Simulation summary

Within DFT-PBEsol, LiVO2 [R-3m] (-2% uniaxial strain along [0001]) is found to have a lowest Γ-point phonon frequency excluding acoustic modes (imaginary reported as negative) of 296.2 1/cm.

Within optB88-vdW, GeSi5 [P3m1] (+0.75% biaxial strain in the (0001) plane) is found to have a lowest Γ-point phonon frequency excluding acoustic modes (imaginary reported as negative) of 87.43 1/cm.

SrTiO3 [P4mm] (+0.8% biaxial strain in the (001) plane) was studied in DFT (r2SCAN), where its lowest Γ-point phonon frequency excluding acoustic modes (imaginary reported as negative) equals -135.6 1/cm.

Within DFT-PBEsol, LiScO2 [I41/amd] is found to have a lowest Γ-point phonon frequency excluding acoustic modes (imaginary reported as negative) of 148.5 1/cm, a relative permittivity ε_r (electronic contribution, averaged over directions) of 4.320, a long-wavelength index of refraction (isotropic average) of 2.078 and a birefringence Δn (n_e − n_o) of -0.019.

RuCo3Si8 [C2/m] was studied in PET-OMat-S (machine-learned potential), where its lowest Γ-point phonon frequency excluding acoustic modes (imaginary reported as negative) equals 45.12 1/cm.

Sb2Ga3P5 [I-4m2] was studied in PET-OMat-S (machine-learned potential), where its lowest Γ-point phonon frequency excluding acoustic modes (imaginary reported as negative) equals -46.19 1/cm.

Within DFT-PBEsol, HfZrO4 [P21/m] (on the lattice of HfTiO4) is found to have a lowest Γ-point phonon frequency excluding acoustic modes (imaginary reported as negative) of 47.55 1/cm, a relative permittivity ε_r (electronic contribution, averaged over directions) of 3.340 and a long-wavelength index of refraction (isotropic average) of 1.828.

A free-standing 2D crystal of C was studied in DFT (r2SCAN), where its lowest Γ-point phonon frequency excluding acoustic modes (imaginary reported as negative) equals 887.5 1/cm.